Calculations on BaTa2S6 (P-31m) with DFT (PBEsol) yield a VRH shear modulus G of 9.07 GPa, an aggregate Young's modulus Y (VRH) of 25.23 GPa, a c$_{11}$ of 90.71 GPa, a c$_{12}$ of 55.09 GPa and a c$_{13}$ of 22.77 GPa.

With PET-OMat-S (machine-learned potential), we obtain for Al3 Ru4 Ti1 (P4/mmm, #123) a VRH shear modulus G of 94.81 GPa, an aggregate Young's modulus Y (VRH) of 245.6 GPa, a c$_{11}$ of 327.6 GPa, a c$_{12}$ of 123.7 GPa, a c$_{13}$ of 144.4 GPa and a c$_{33}$ of 316.4 GPa.

With DFT (r2SCAN), we obtain for HfPbO4 (Pmmm) a VRH shear modulus G of 80.36 GPa, an aggregate Young's modulus Y (VRH) of 211.0 GPa, a Poisson's ratio (Hill) of 0.313, a longitudinal sound velocity v$_l$ (polycrystalline) of 5.599 km/s and a v$_t$ (polycrystal) of 2.922 km/s.

Calculations on ordered Mg$_{0.5}$Zn$_{0.5}$S$_{0.25}$Te$_{0.75}$ (Pmm2, #25) with SevenNet-0 (machine-learned potential) yield a VRH shear modulus G of 14.62 GPa, an aggregate Young's modulus Y (VRH) of 39.35 GPa, a largest normal-mode wavenumber at the simulation cell's Brillouin-zone center of 329.7 cm-1, an alloy formation enthalpy from the Pmm2 parent compounds Mg$_4$STe$_3$ and Zn$_4$STe$_3$ of 3.169 meV atom⁻¹, a Poisson's ratio (Hill) of 0.346 and a longitudinal sound velocity v$_l$ (polycrystalline) of 3.820 km/s.

With MACE-MPA-0 (machine-learned potential), we obtain for Mg1 Mn3 S1 Se1 Te2 (Pm, #6) (remark: not the ground state) a VRH shear modulus G of 14.79 GPa, an aggregate Young's modulus Y (VRH) of 39.89 GPa, a Poisson's ratio (Hill) of 0.349, a longitudinal sound velocity v$_l$ (polycrystalline) of 3.977 km/s, a v$_t$ (polycrystal) of 1.916 km/s and a θ$_D$ from elastic constants of 209.6 K.

Calculations on Sc2 Se3 (P$\bar{3}$m1, #164) with PET-MAD-S 1.6+D3(BJ) (machine-learned potential) yield a VRH shear modulus G of 19.97 GPa, an aggregate Young's modulus Y (VRH) of 50.86 GPa, a c$_{11}$ of 102.8 GPa, a c$_{12}$ of 24.13 GPa, a c$_{13}$ of 16.16 GPa and a c$_{33}$ of 45.94 GPa.

With DFT (PBEsol), we obtain for Cd2 Hg4 S1 Te5 (P3m1, #156) a VRH shear modulus G of 13.76 GPa, an aggregate Young's modulus Y (VRH) of 37.31 GPa, a c$_{11}$ of 65.39 GPa, a c$_{12}$ of 33.57 GPa, a c$_{13}$ of 29.49 GPa and a c$_{33}$ of 72.36 GPa.

With PET-MAD-S 1.6 (machine-learned potential), we obtain for As2 Bi1 Sc4 Te1 (Cmmm, #65) a VRH shear modulus G of 45.73 GPa, an aggregate Young's modulus Y (VRH) of 113.0 GPa, a largest normal-mode wavenumber at the simulation cell's Brillouin-zone center of 259.2 cm-1, an alloy formation enthalpy from the Cmmm parent compounds Sc$_4$Bi$_3$Te and Sc$_4$As$_3$Te of 85.82 meV atom⁻¹, a Poisson's ratio (Hill) of 0.236 and a longitudinal sound velocity v$_l$ (polycrystalline) of 4.730 km/s.

With HSEsol, we obtain for Mn1 Mo2 Ti3 (R$\bar{3}$m, #166) a VRH shear modulus G of 88.52 GPa, an aggregate Young's modulus Y (VRH) of 229.8 GPa, a c$_{11}$ of 306.6 GPa, a c$_{12}$ of 90.79 GPa, a c$_{13}$ of 152.4 GPa and a c$_{33}$ of 308.9 GPa.

With DFT (PBEsol), we obtain for As1 La2 O2 Sb1 Zn2 (P4mm, #99) a VRH shear modulus G of 35.62 GPa, an aggregate Young's modulus Y (VRH) of 91.51 GPa, a c$_{11}$ of 159.5 GPa, a c$_{12}$ of 38.45 GPa, a c$_{13}$ of 44.49 GPa and a c$_{33}$ of 86.75 GPa.

With PET-OMAD-S (machine-learned potential), we obtain for C1 Ta1 Zr1 (P3m1, #156) (remark: doubtful: the cell is unstable against strain in DFT) a VRH shear modulus G of 72.42 GPa, an aggregate Young's modulus Y (VRH) of 189.1 GPa, a c$_{11}$ of 319.6 GPa, a c$_{12}$ of 84.96 GPa, a c$_{13}$ of 87.94 GPa and a c$_{33}$ of 298.6 GPa.

Calculations on MgNbRuNi (F-43m) with SevenNet-l3i5 (machine-learned potential) yield a VRH shear modulus G of 41.94 GPa, an aggregate Young's modulus Y (VRH) of 116.5 GPa, a c$_{11}$ of 212.9 GPa, a c$_{12}$ of 154.7 GPa, a c$_{44}$ of 53.56 GPa and a Poisson's ratio (Hill) of 0.389.

Calculations on As2 C2 Ta1 Ti3 (P3m1, #156) with PET-OMat-S (machine-learned potential) yield a VRH shear modulus G of 110.8 GPa, an aggregate Young's modulus Y (VRH) of 275.1 GPa, a c$_{11}$ of 292.1 GPa, a c$_{12}$ of 101.0 GPa, a c$_{13}$ of 130.1 GPa and a c$_{33}$ of 287.0 GPa.

With PET-MAD-S 1.6 (machine-learned potential), we obtain for Ba4 O3 Te1 (Pm$\bar{3}$m, #221) a VRH shear modulus G of 33.32 GPa, an aggregate Young's modulus Y (VRH) of 80.54 GPa, a largest normal-mode wavenumber at the simulation cell's Brillouin-zone center of 223.9 cm-1, a Poisson's ratio (Hill) of 0.209, a longitudinal sound velocity v$_l$ (polycrystalline) of 4.154 km/s and a v$_t$ (polycrystal) of 2.520 km/s.

Calculations on Bi1 K2 Se4 Y1 (P2/m, #10) with PET-OMat-S (machine-learned potential) yield a VRH shear modulus G of 20.97 GPa, an aggregate Young's modulus Y (VRH) of 52.04 GPa, a largest normal-mode wavenumber at the simulation cell's Brillouin-zone center of 183.1 cm-1, a Poisson's ratio (Hill) of 0.241, a longitudinal sound velocity v$_l$ (polycrystalline) of 3.613 km/s and a v$_t$ (polycrystal) of 2.110 km/s.

Calculations on Ni5 Ta1 (Cmmm, #65) with EAM (force field) yield a VRH shear modulus G of 89.14 GPa, an aggregate Young's modulus Y (VRH) of 233.4 GPa, a Poisson's ratio (Hill) of 0.309, a longitudinal sound velocity v$_l$ (polycrystalline) of 5.330 km/s, a v$_t$ (polycrystal) of 2.802 km/s and a θ$_D$ from elastic constants of 412.5 K.

With PET-OMAD-S (machine-learned potential), we obtain for Hf1 In3 Pt3 Zr2 (Amm2, #38) a VRH shear modulus G of 56.67 GPa, an aggregate Young's modulus Y (VRH) of 150.8 GPa, a Poisson's ratio (Hill) of 0.330, a longitudinal sound velocity v$_l$ (polycrystalline) of 4.224 km/s, a v$_t$ (polycrystal) of 2.128 km/s and a θ$_D$ from elastic constants of 266.1 K.

With DFT (PBEsol), we obtain for Au1 La1 Pb1 (P6$_3$mc, #186) a VRH shear modulus G of 35.91 GPa, an aggregate Young's modulus Y (VRH) of 92.28 GPa, a c$_{11}$ of 130.2 GPa, a c$_{12}$ of 72.05 GPa, a c$_{13}$ of 42.26 GPa and a c$_{33}$ of 91.26 GPa.

With PET-MAD-S 1.6 (machine-learned potential), we obtain for Ga4 Hg1 P4 Se1 (R3m, #160) a VRH shear modulus G of 40.38 GPa, an aggregate Young's modulus Y (VRH) of 102.0 GPa, a c$_{11}$ of 129.3 GPa, a c$_{12}$ of 41.25 GPa, a c$_{13}$ of 35.91 GPa and a c$_{33}$ of 161.7 GPa.

Calculations on Cd3 Hg3 S2 Se2 Te2 (Cm, #8) with DFT (PBEsol) yield a VRH shear modulus G of 14.19 GPa, an aggregate Young's modulus Y (VRH) of 38.85 GPa, a largest normal-mode wavenumber at the simulation cell's Brillouin-zone center of 271.4 cm-1, an alloy formation enthalpy from the Cm parent compounds Cd$_3$Hg$_3$Se$_2$Te$_4$ and Cd$_3$Hg$_3$Se$_2$S$_4$ of 10.95 meV atom⁻¹, a Poisson's ratio (Hill) of 0.369 and a longitudinal sound velocity v$_l$ (polycrystalline) of 3.184 km/s.

Calculations on Y2MoO6 (I-42m) with DFT (PBEsol) yield a VRH shear modulus G of 36.53 GPa, an aggregate Young's modulus Y (VRH) of 100.3 GPa, a c$_{11}$ of 165.1 GPa, a c$_{12}$ of 112.2 GPa and a c$_{13}$ of 106.1 GPa.

With SevenNet-l3i5 (machine-learned potential), we obtain for CaAuF5 (P-1) a VRH shear modulus G of 11.29 GPa, an aggregate Young's modulus Y (VRH) of 27.97 GPa, a Poisson's ratio (Hill) of 0.239, a longitudinal sound velocity v$_l$ (polycrystalline) of 2.765 km/s, a v$_t$ (polycrystal) of 1.619 km/s and a θ$_D$ from elastic constants of 202.8 K.

Calculations on Cu2 Pd3 V1 (P4/mmm, #123) with PET-MAD-S 1.6 (machine-learned potential) yield a VRH shear modulus G of 67.83 GPa, an aggregate Young's modulus Y (VRH) of 177.3 GPa, a c$_{11}$ of 251.0 GPa, a c$_{12}$ of 76.47 GPa, a c$_{13}$ of 131.0 GPa and a c$_{33}$ of 200.2 GPa.

Calculations on Nb2 Se5 (C2/m, #12) with MACE-MPA-0 (machine-learned potential) (remark: doubtful: it relaxed to a cell whose proportions differ from the given one's by over 8%) yield a VRH shear modulus G of 9.07 GPa, an aggregate Young's modulus Y (VRH) of 23.65 GPa, a Poisson's ratio (Hill) of 0.303, a longitudinal sound velocity v$_l$ (polycrystalline) of 2.870 km/s, a v$_t$ (polycrystal) of 1.525 km/s and a θ$_D$ from elastic constants of 154.6 K.

Calculations on Ta5 W2 (R$\bar{3}$m, #166) with EAM (force field) yield a VRH shear modulus G of 87.18 GPa, an aggregate Young's modulus Y (VRH) of 230.9 GPa, a c$_{11}$ of 346.9 GPa, a c$_{12}$ of 163.9 GPa, a c$_{13}$ of 148.8 GPa and a c$_{33}$ of 356.5 GPa.

Calculations on Pd1 V8 (I4/mmm, #139) with MACE-MPA-0 (machine-learned potential) yield a VRH shear modulus G of 50.54 GPa, an aggregate Young's modulus Y (VRH) of 139.1 GPa, a c$_{11}$ of 278.8 GPa, a c$_{12}$ of 146.1 GPa, a c$_{13}$ of 143.8 GPa and a c$_{33}$ of 261.6 GPa.

With PET-OMat-S (machine-learned potential), we obtain for Mo2Co (I4/mcm) a VRH shear modulus G of 92.57 GPa, an aggregate Young's modulus Y (VRH) of 246.4 GPa, a c$_{11}$ of 351.6 GPa, a c$_{12}$ of 201.3 GPa, a c$_{13}$ of 177.5 GPa and a c$_{33}$ of 369.2 GPa.

With MACE-MPA-0 (machine-learned potential), we obtain for Nb1 O4 Y1 (Cmmm, #65) a VRH shear modulus G of 68.54 GPa, an aggregate Young's modulus Y (VRH) of 180.1 GPa, a Poisson's ratio (Hill) of 0.313, a longitudinal sound velocity v$_l$ (polycrystalline) of 7.143 km/s, a v$_t$ (polycrystal) of 3.724 km/s and a θ$_D$ from elastic constants of 517.6 K.

Calculations on Al1 In2 O9 Y3 (Cc, #9) with DFT (PBEsol) yield a VRH shear modulus G of 70.04 GPa, an aggregate Young's modulus Y (VRH) of 183.5 GPa, a largest normal-mode wavenumber at the simulation cell's Brillouin-zone center of 669.1 cm-1, an alloy formation enthalpy from the P63cm parent compounds YInO$_3$ and YAlO$_3$ of -6.388 meV atom⁻¹, a Poisson's ratio (Hill) of 0.310 and a longitudinal sound velocity v$_l$ (polycrystalline) of 6.697 km/s.

Calculations on Cl2 O2 Pb2 Sr1 (C2/m, #12) with rVV10 yield a VRH shear modulus G of 12.61 GPa, an aggregate Young's modulus Y (VRH) of 33.06 GPa and a Poisson's ratio (Hill) of 0.311.

Calculations on In3Ga3Sb5As (P3m1) with PET-OMat-S (machine-learned potential) yield a VRH shear modulus G of 22.18 GPa, an aggregate Young's modulus Y (VRH) of 56.10 GPa, a c$_{11}$ of 71.74 GPa, a c$_{12}$ of 24.59 GPa, a c$_{13}$ of 20.81 GPa and a c$_{33}$ of 82.00 GPa.

Calculations on Pd1 Rh2 Sb1 (I4/mmm, #139) with PET-MAD-S 1.6 (machine-learned potential) yield a VRH shear modulus G of 52.96 GPa, an aggregate Young's modulus Y (VRH) of 144.6 GPa, a c$_{11}$ of 227.9 GPa, a c$_{12}$ of 129.0 GPa, a c$_{13}$ of 167.9 GPa and a c$_{33}$ of 239.2 GPa.